First-principles data

Calculations on the (11-20) surface of Cs2KI3 in P-3m1 (10.5 Å film) with HSE12s yield a valence band maximum below the vacuum level of 5.93 eV. With r2SCAN, we obtain for the LiMgCl2Br(010) surface in P21/m (9.4 Å thick layer) a surface energy per unit area of 0.29 J/m2. Calculations on the Ni3Cu2Ga(010) surface in Cmmm (10.9 Å thick layer) with r2SCAN+rVV10 yield a surface energy per unit area of 2.55 J/m2. With PBEsol, we obtain for Ta incorporated on the Nb sublattice (TaNb) in Ti4NbAl11 in P4mm (1 in every 4 substituted) a substitution energy of 0.23 eV.